Computed values

At the DFT-PBEsol level, LaCu2Al (P63/mmc, hexagonal) shows a cell volume per atom of 19.2 Å³ per atom.
At the DFT-PBEsol level, CsSnS3 (P-1, triclinic) shows a cell volume per atom of 31.2 Å³ per atom.
At the DFT-PBEsol level, Pb4CdS5 (R-3m, rhombohedral) shows a cell volume per atom of 24.4 Å³ per atom.
At the DFT-PBEsol level, Pb2Hg4Se3S3 (P1, triclinic) shows a cell volume per atom of 28.7 Å³ per atom.
At the HSE12s level, W2IrNi (Pmm2) (-3% uniaxial strain along [100]) shows a cell volume per atom of 13.6 Å³ per atom.
At the r2SCAN+SOC level, La3Tl3S3Te2Se (Cm, monoclinic) shows a cell volume per atom of 32.8 Å³ per atom.
At the DFT (r2SCAN) level, Mg2GeSiAs4 (I-4, tetragonal) shows a cell volume per atom of 24.0 Å³ per atom.
At the DFT-PBEsol level, BaCu2AsP (I4mm, tetragonal) shows a cell volume per atom of 19.1 Å³ per atom.